Task: estimate the r²SCAN result for the point defect Hg<sub>Si</sub> in beta-Si<sub>3</sub>N<sub>4</sub> (P6<sub>3</sub>/m, hexagonal) (net spin 1 μB at charge -3 and 0 μB at charge -4) (remark: it has rearranged away from the named sites; one charge is never the lowest (negative U); an unsure charge correction).
Answer: configuration coordinate displacement ΔQ for the -3/-4 transition 3.95 amu^½ Å and largest atomic displacement between the -3 and -4 charge states 0.26 Å

Task: estimate the HISS result for the point defect P<sub>O</sub> in alpha-quartz SiO<sub>2</sub> (net spin 0 μB at charge +5 and 1 μB at charge +4) (remark: it has rearranged away from the named sites; an unsure charge correction).
Answer: configuration coordinate displacement ΔQ for the +5/+4 transition 6.00 amu^½ Å and largest atomic displacement between the +5 and +4 charge states 0.64 Å

Q: What does HSE give for Zr<sub>Hf</sub>-V<sub>O</sub> in baddeleyite-type HfO<sub>2</sub> (on the O site with 4 Hf neighbours at a mean 2.20 Å, net spin 0 μB at charge 0 and 1 μB at charge -1)?
A: The configuration coordinate displacement ΔQ for the 0/-1 transition is 1.97 amu^½ Å and the largest atomic displacement between the 0 and -1 charge states is 0.12 Å.

Task: estimate the DD-r2SCAN result for Au on Si's site in 4H-SiC (P63mc) (on the hexagonal site of Si, net spin 2 μB at charge -1 and 1 μB at charge -2).
Answer: configuration coordinate displacement ΔQ for the -1/-2 transition 1.18 amu^½ Å and largest atomic displacement between the -1 and -2 charge states 0.07 Å

Q: What does HSE give for H interstitial near the interface of coherent Si<sub>0.5</sub>Ge<sub>0.5</sub> on Si(001) (8.1 Å into the Si0.5Ge0.5 from interface 1, bonded to 1 Ge + 1 Si at charge +1, bonded to 1 Si at charge -1) (remark: one site in one model; this method missed its lab check; includes rebonding)?
A: The configuration coordinate displacement ΔQ for the +1/-1 transition is 7.4 amu^½ Å.

Q: What does HSE give for the point defect Ag<sub>Ga</sub> in GaN (net spin 1 μB at charge -1 and 0 μB at charge -2, in a metastable form at charge -1)?
A: The configuration coordinate displacement ΔQ for the -1/-2 transition is 1.18 amu^½ Å and the largest atomic displacement between the -1 and -2 charge states is 0.11 Å.

Task: estimate the DD-r2SCAN result for the point defect V<sub>O</sub> in α-Al<sub>2</sub>O<sub>3</sub> (R-3c, rhombohedral) (net spin 0 μB at charge +2 and 1 μB at charge +1).
Answer: configuration coordinate displacement ΔQ for the +2/+1 transition 1.81 amu^½ Å and largest atomic displacement between the +2 and +1 charge states 0.18 Å

Task: estimate the HISS result for the point defect C<sub>i</sub> in monoclinic Ga<sub>2</sub>O<sub>3</sub> (net spin 1 μB at charge +3 and 0 μB at charge +2, in a metastable form at charge +3) (remark: one charge is never the lowest (negative U)).
Answer: configuration coordinate displacement ΔQ for the +3/+2 transition 5.96 amu^½ Å and largest atomic displacement between the +3 and +2 charge states 0.78 Å

Q: What does r²SCAN give for S on Si's site next to interstitial Ni in diamond cubic Si (Fd-3m) (net spin 1 μB at charge +1 and 0 μB at charge 0, in a metastable form at charge +1) (remark: it has rearranged away from the named sites)?
A: The configuration coordinate displacement ΔQ for the +1/0 transition is 2.62 amu^½ Å and the largest atomic displacement between the +1 and 0 charge states is 0.22 Å.

Q: What does HSE give for near-interface oxygen vacancy in a-Al<sub>2</sub>O<sub>3</sub>/a-InGa<sub>3</sub>Zn<sub>2</sub>O<sub>8</sub> (5.0 Å into the amorphous InGa3Zn2O8 from interface 2, at a site bonded to 2 Ga + 2 Zn) (remark: one site in one model; one charge is only metastable; the glass itself may hold the carrier; not converged with the cell's size; a lower structure may be missing; this method missed its lab check; includes rebonding)?
A: The configuration coordinate displacement ΔQ for the +2/0 transition is 20.7 amu^½ Å.